Calculated properties

Task: estimate the DFT (r2SCAN) result for the H-decorated V_O near the interface of SiO$_{2}$ on relaxed (unstrained) Si$_{0.25}$Ge$_{0.75}$(001) (0.0 Å from interface 1 on the amorphous SiO$_{2}$ side) (remark: one site in one model; a metastable level in HSE06; the same calculation in HSE06 missed its lab check).
Answer: energy of the +1/0 transition level relative to the valence-band edge of Si$_{0.25}$Ge$_{0.75}$ 0.32 eV